r2SCAN run on TiNiGe2 [Pmn21], (100) surface, 3.9 Å film finished: D(E) averaged from about 0.2 eV below to about 0.2 eV above EF = 0.460 states/eV per atom
PBEsol run on Al5Ga [C2/m], (1 0 0) facet, 6.0 Å film (remark: doubtful: the k-mesh, or the interpolation on it, may be too coarse) finished: D(E) averaged from about 0.2 eV below to about 0.2 eV above EF = 0.417 states/eV per atom